First-principles data

crystal & space group & functional & remark & energy of mixing ΔE_mix (reference states: K2TaNbO6 and Na2TaNbO6, both in space group Fm-3m) [meV/atom] \\
\hline
tetragonal KNa3Ta2Nb2O12 & P-4m2, #115 & LAK & doubtful: it includes the strain energy of another functional's geometry & 0.216 \\
cubic KNaTaNbO6 & F-43m, #216 & PBEsol & doubtful: the cell and its end members may not have kept one structure & 1.839 \\